First-principles data

harmonic transition-state theory on optB88-vdW//rev-vdW-DF2 gives the reaction Si2H6* + F* → SiH3SiH2* + HF* on Mo(110) precovered with 10.7 F per nm² (1.12 nm² cell) (remark: the same calculation in rev-vdW-DF2 missed its lab check on clean surfaces' barriers; an adsorbed state may be short-lived; the layer rearranges into a higher form than its reference, and a lower one may exist; the layer has a lower arrangement that the search missed) a log10(k_rev/s⁻¹) at 300 °C, per site at unit coverages of -1.2.